Computed values

| Crystal | Space group | System | Theory | Remark | Energy difference ΔE with respect to the P21/m arrangement having 0% dissimilar-atom pairs [meV per atom] |
|---|---|---|---|---|---|
| MoO6W | Pm | - | revTPSS | doubtful: it includes the strain energy of another functional's geometry | -1.513 |
| Br2CdCl2Hg | P2_1/m | P21/m ordered phase, 67% dissimilar pairs | PET-OMAD-S+D3(BJ) (machine-learned potential) | - | -0.063 |